formula & space group & system & functional & energy of the lowest plasmon for the best-conducting or the mean polarisation [eV] \\
\hline
monoclinic hafnium tritelluride & P21/m & - & r2SCAN+rVV10, for the best-conducting or the mean polarisation & 17.88 \\
orthorhombic ScZr3Ni2 & Fmm2 & wavelength: 633, thickness: 10 & PBEsol, for the best-conducting or the mean polarisation & 16.18 \\
tetragonal GaSb2O6 & P42/mnm & - & r2SCAN, for the best-conducting or the mean polarisation & 1.48 \\
Ca2MgIn3 & P3m1 & wavelength: 300, thickness: 10 & PBEsol, for the best-conducting or the mean polarisation & 11.13 \\